According to PBE+U, Pb2TiSnO6 (Pmm2, orthorhombic) has a conduction-band effective mass of 0.54 m0.